DFT results

r2SCAN run on Mg3BeC4N8 (No. 23) finished: mixing energy relative to BeCN2 and MgCN2 in the I-4m2 structure = -2.989 meV/atom